First-principles data

Q: What does harmonic transition-state theory on optB88-vdW//rev-vdW-DF2 give for the reaction CHC(C)C(CH3)CO* → CCC(CH3)CO* + CH* on Ru(10-15) (remark: the same calculation in rev-vdW-DF2 missed its lab check on barriers)?
A: The log10 of the forward rate constant in s⁻¹ (200 °C) is -1.6, the log10 of the forward rate constant in s⁻¹ (300 °C) is 0.9, the log10 of the forward rate constant in s⁻¹ (400 °C) is 2.6 and the log10 of the backward rate constant in s⁻¹ (300 °C, per site at unit coverages) is -1.0.

Q: What does harmonic transition-state theory on RPBE//rev-vdW-DF2 give for the Mo(111) surface reaction step Al(CH3)3(s) + MoO2Br2(s) → Al(CH3)3Br(s) + MoO2Br(s), with (s) denoting an adsorbed surface species (remark: close to its periodic image, so may depend on the cell's size; a much lower path may exist; only an estimate, as no saddle converged; further bonds break past the saddle)?
A: The log10 of the forward rate constant in s⁻¹ (200 °C, per site at unit coverages) is -15.6, the log10 of the forward rate constant in s⁻¹ (300 °C, per site at unit coverages) is -10.7, the log10 of the forward rate constant in s⁻¹ (400 °C, per site at unit coverages) is -7.1 and the log10 of the backward rate constant in s⁻¹ (300 °C, per site at unit coverages) is -2.7.